Computed values

With r2SCAN+rVV10, we obtain for spinel ZnY2Se4 (T/K = 300) a third- to second-order force ratio F_3/F_2 in percent at classical thermal displacements of 20, a four-phonon percentage of the total scattering rate of heat-carrying phonons of 9 and a wave-like tunneling share of κ_L in percent of 5.

With DFT-HSE06, we obtain for hexagonal H5O7InP2 in P63mc, no. 186 an ε_∞ of 2.52, an index of refraction of 1.59, a birefringence of 0.098, a reflectivity below the band gap of 0.051 and an electronic contribution to the polarizability of 12.9 Å³ per formula unit.

Calculations on tetragonal Y2Ba3F12 in P4/mbm, no. 127 with DFT-HSE06 yield an ε_∞ of 2.33, an index of refraction of 1.53, a birefringence of 0.002, a reflectivity below the band gap of 0.043 and an electronic contribution to the polarizability of 19.5 Å³ per formula unit.

With DFT-r2SCAN, we obtain for low kalsilite (AlKSiO4) a powder SHG coefficient of 0.21 pm/V, a maximum SHG coefficient d for parallel pump and harmonic polarizations of 0.34 pm/V and a Miller's rule coefficient Δ of 0.086 pm/V.

Calculations on monoclinic IrSnSe in P21/c, no. 14 (T/K = 600) with DFT-r2SCAN yield a third- to second-order force ratio F_3/F_2 in percent at classical thermal displacements of 20, a four-phonon percentage of the total scattering rate of heat-carrying phonons of 4 and a wave-like tunneling share of κ_L in percent of 2.

Calculations on triclinic CaB4O6F2 in P-1, no. 2 with DFT-r2SCAN yield an ε_∞ of 2.24, an ε_ionic of 2.88, an index of refraction of 1.50, a birefringence of 0.121, a reflectivity below the band gap of 0.040 and an electronic contribution to the polarizability of 10.7 Å³ per formula unit.

With HSE06 with spin–orbit coupling, we obtain for hole transport in fergusonite lanthanum orthoniobate a thermopower at 300 K for a doping level of 1e+18 cm⁻³ of 680 μV K⁻¹, a thermopower at 300 K for a doping level of 1e+19 cm⁻³ of 482 μV K⁻¹, a thermopower at 300 K for a doping level of 1e+20 cm⁻³ of 287 μV K⁻¹ and a thermopower at 300 K for a doping level of 1e+21 cm⁻³ of 112 μV K⁻¹.

Calculations on monoclinic strontium titanium trioxide in P21/m, no. 11 with DFT-r2SCAN yield a hole polaron binding energy (Fröhlich model) of 313 meV and a Fröhlich polaron binding energy E_p (electron) of 435 meV.

With DFT-r2SCAN, we obtain for 211 MAX phase AlNb2C (T/K = 300) a third- to second-order force ratio F_3/F_2 in percent at classical thermal displacements of 12, a four-phonon percentage of the total scattering rate of heat-carrying phonons of 13 and a wave-like tunneling share of κ_L in percent of 0.00.

Calculations on cubic MgCu6O8 in Fm-3m, no. 225 with DFT-r2SCAN yield a first moment of the normalized phonon density of states of 357 cm^-1, a Debye temperature from the first moment of the phonon density of states of 685 K, a maximum phonon gap width Δω_max of 0 cm^-1, a vibrational zero-point energy of 66.5 meV/atom and a specific heat c_v at 298 K of 0.537 kJ/(kg K).

Calculations on monoclinic silver(I) cyanate in P21/m, no. 11 with r2SCAN+rVV10 yield a C–O nearest-neighbor distance of 1.19 Å, a C–N nearest-neighbor distance of 1.20 Å and an Ag–N nearest-neighbor distance of 2.12 Å.

Calculations on tetragonal potassium aluminium tetrafluoride in P4/mbm, no. 127 with DFT-r2SCAN yield an energy above the convex hull of 0.0 meV/atom, a cohesive energy of 4.97 eV atom⁻¹ and a ρ of 3.03 g/cm^3.